First-principles data

compound & case & method & remark & result \\
\hline
amorphous In-Zn-O with In:Zn = 1:3 & Zn atom (bonded to 3 O; to 4 O without the defect; 2.52 Å from the defect) at an O vacancy (charge +2; the missing O was bonded to 4 Zn; nearest metals Zn at 2.4 Å, Zn at 2.5 Å, Zn at 2.6 Å, Zn at 2.6 Å and Zn at 3.3 Å) & LAK on r2SCAN geometries & such values missed their lab check; a learned potential made the glass; includes a lasting rearrangement of the glass & quadrupole coupling C_Q of ⁶⁷Zn 54.9 MHz \\
gas-phase reaction Hf(MeCp)2(CH3)2 + cyclo[OSiH2OSiH2] → Hf(OSiH2OSiH2CH3)(MeCp)2(CH3) & second reactant: a molecular model of a siloxane ring of two Si; surface modeled: silica & PW6B95-D3(BJ)//ωB97X-D3(BJ) & not checked against measurements & activation enthalpy at 298 K (from separated reactants, singlet path) -11.0 kJ/mol \\
substrate-free ZrO₂ film with a thickness of 8 cation layers, cut parallel to the (101) plane of the polar Pca21 crystal & c as the polar axis, biaxial strain of -3%, OH⁻/H⁺ adsorbed on the positive/negative polar surfaces, 1 each per 35 Å² & r2SCAN on r2SCAN+rVV10 geometries & not checked against measurements; rough, as the bare film leaves this phase & energy change from the bare film (per pair of charges put on the faces, taking up H2O, negative if favorable) -2.541 eV \\
reaction CpH* → (Cp)* + H* on Rh(111) precovered with 7.9 CO per nm² & lateral cell area: 1.01 nm² & rev-vdW-DF2 & this method missed its lab check on clean surfaces' barriers; any barrier to entering the layer is left out & energy of the transition state relative to the gas-phase reactant -1.65 eV \\
tetragonal (P42/nmc) Hf0.5Zr0.5O2 with La on 6.25% of the cation sites and F on 3.12% of the anion sites & stress-free, one quasi-random Hf15Zr15La2O62F2 cell & r2SCAN+rVV10 & not checked against measurements & shortest edge of the pseudocubic cell 5.103 Å; middle edge of the pseudocubic cell 5.122 Å; longest edge of the pseudocubic cell 5.219 Å \\
hydrogenated amorphous carbon with 36 atomic percent hydrogen (simulated as C₉₆H₅₄) & reaction C=C + HF → C(F)-CH of one molecule with one C=C bond, at one 1.32 Å bond picked as typical, with the attacked C bonded to 3 C, and the double bond's other C to 3 C at angles of 116° and 126° to the bond & rev-vdW-DF2 on r2SCAN+rVV10 geometries & not checked against measurements; the glass is a bond-switching model & energy of the molecule beside the bond before it reacts (relative to the free gas and the empty glass) -0.49 eV \\
CN-covered Ru(0001) & lateral cell area: 1.02 nm² & r2SCAN+rVV10//rev-vdW-DF2 & - & mean formation energy per adsorbate (8.8 per nm², against CH4(g), NH3(g) and H2(g)) 2.50 eV; mean formation energy per adsorbate (9.8 per nm², against CH4(g), NH3(g) and H2(g)) 2.69 eV; mean formation energy per adsorbate (13.8 per nm², against CH4(g), NH3(g) and H2(g)) 3.48 eV \\
dissociative ionization of gaseous MgBr(OH) by electron impact to give MgBr + OH⁺ + 2 e⁻ & - & B2GP-PLYP-D3(BJ)//ωB97X-D3(BJ) & not checked against measurements & thermochemical threshold energy at 0 K 17.49 eV \\
otherwise H-covered Si(001)-2×1 & reaction SiHCl3(g) → SiHCl2* + Cl* (dissociative adsorption; SiHCl2 goes to the C atom and Cl to the Si atom) at the two atoms of one dimer (bare Si and bare C), 2.36 nm² cell & r2SCAN+rVV10 & - & Si-C distance at the transition state (a bond that the reaction forms) 2.81 Å; Cl-Si distance at the transition state (a bond that the reaction forms) 2.54 Å; Si-Cl distance at the transition state (a bond that the reaction breaks) 2.13 Å; lower bound on the transition state's imaginary frequency 146 cm-1 \\
CH3C(CH3)O adsorbed on Si-terminated C49-TiSi2(021) (axes a < c < b) & - & rev-vdW-DF2 & this method missed its lab check on binding energies; the surface itself rearranges & harmonic free energy of adsorption at 10 Pa (200 °C) -0.05 eV; harmonic free energy of adsorption at 10 Pa (300 °C) 0.24 eV; harmonic free energy of adsorption at 10 Pa (400 °C) 0.53 eV \\
zircon-type ZrSiO₄ & point defect v_Si, charge -3, spin 1/2, about Cs symmetry, nucleus: O with 1 Si at 1.62 Å and 2 Zr at 2.27 to 2.28 Å, 2.23 Å from the atom with the most spin & r2SCAN on HSE06 geometries & this charge is never the stable one & quadrupole coupling eQVzz/h of ¹⁷O -3.76 MHz; net spin on the atom (in its Voronoi cell) 0.085 electrons \\
bare TiN(100) & reaction Ru(C6H6)(chd) → Ru(chd)* + C6H6* (Ru(C6H6)(chd) = (benzene)(1,3-cyclohexadiene)ruthenium) at a full inhibitor layer of acetic acid (bound by AcOH → C2H3O2* + ½ H2; 5.6 per nm²), less one molecule per cell,, 1.78 nm² cell, gas at 10 Pa & transition-state theory on optB88-vdW//r2SCAN+rVV10 & not checked against measurements; a by-product's leaving isn't counted; from a constrained structure, not a true saddle; its electronic state is in doubt; the product can fall back, so it assumes a further step that takes 1 s; with estimated vibrations & log10 of the net rate per site in s⁻¹, ignoring competing reactions (150 °C) -0.9; log10 of the net rate per site in s⁻¹, ignoring competing reactions (250 °C) -3.1; log10 of the net rate per site in s⁻¹, ignoring competing reactions (350 °C) -4.6 \\